{"compound": "CH₂OH* dissociation to CHOH* + H* on O/Ru(0001) with 3.9 O atoms/nm²", "system": "1.02 nm² cell", "method": "harmonic transition-state theory on optB88-vdW//rev-vdW-DF2", "remark": "the same calculation in rev-vdW-DF2 missed its lab check on clean surfaces' barriers", "log10 k_f(200 °C) in s⁻¹": 8.6, "log10 k_f(300 °C) in s⁻¹": 9.3, "log10 k_f(400 °C) in s⁻¹": 9.9, "log10 k_b (s⁻¹ per site, unit coverages) at 300 °C": 7.6}
{"compound": "CH₃C(O)CC(CH)O* → CH₂C(O)CC(CH)O* + H* on Mo(110)", "method": "harmonic transition-state theory on RPBE//rev-vdW-DF2", "log10 k_f(200 °C) in s⁻¹": 3.7, "log10 k_f(300 °C) in s⁻¹": 5.3, "log10 k_f(400 °C) in s⁻¹": 6.4, "log10 k_b (s⁻¹ per site, unit coverages) at 300 °C": 5.7}